Computed values

## TaSn3SSe7 (Pm, #6), two-dimensional structure, 1L
rVV10 results
work function: 5.4 eV

## Zr6RhAs2 (P31m, #157), V_Zr (q = 0) (13-fold site), 27-site supercell, all Δμ = 0 relative to the elemental phases
r2SCAN+D3(BJ)-ATM results
defect formation energy: 3.1 eV

## NbPdSi (Pnma), V substituting for Nb, 12.5% V
HISS results
density of states within about 0.4 eV of the Fermi level: 0.373 states/eV per atom

## Pd12In3Sn (P4/mmm, #123), Hg_In (site 1 of 2), 1 out of 6
DFT (r2SCAN) results
density of states within about 0.4 eV of the Fermi level: 0.702 states/eV per atom

## Li4RuH6 (R-3c, #167), V_Li (q = 0) (8-fold site), 44-atom supercell
DFT (r2SCAN) results
net spin moment of the cell: 1 μB
largest spin moment on one atom: 0.271 μB

## Na3CoO2 (P4_2/mnm, #136), (100) facet, 13.9 Å thin film
hybrid DFT (HSE06) results
net moment: 0.3 μB per atom

## YPd3AuB (P6/mmm, #191), Hf_Y (18-fold site), 1 out of 6
r2SCAN+SOC results
density of states within about 0.4 eV of the Fermi level: 0.405 states/eV per atom

## Mo2Ir3Pt3 (Pm, #6)
DFT (r2SCAN) results
energy of formation: -0.2 eV per atom

## Co6Ni3Cu (Amm2, #38), V_Ni (q = 0) (next to 8 Co, 2 Cu and 2 Ni), 30-site supercell, all Δμ = 0 relative to the elemental phases
vdW-DF-C09 results
remark: doubtful: it includes the strain energy of another functional's geometry
defect formation energy: 2.2 eV

## cation-ordered rock-salt lithium orthoniobate, Zn_Li, 1 out of 12
hybrid DFT (HSE06) results
computed widest gap near the Fermi level: 3.328 eV
computed gap between filled and empty levels: 1.474 eV
net spin moment of the cell: 1 μB
largest spin moment on one atom: 0.461 μB

## NiCo2Se4 (C2/m, #12)
DFT-PBEsol results
lattice constant a: 11.72 Å
lattice constant b: 3.549 Å
lattice constant c: 6.061 Å
density: 7.469 g/cm³
mean distance to the nearest neighbour: 2.352 Å
β of the conventional cell: 119.7 °

## Zr3C2 (R-3m, #166)
DFT (r2SCAN) results
lattice constant a: 3.340 Å
lattice constant c: 24.40 Å
density: 6.289 g/cm³
mean distance to the nearest neighbour: 2.291 Å
shortest distance between two atoms: 2.266 Å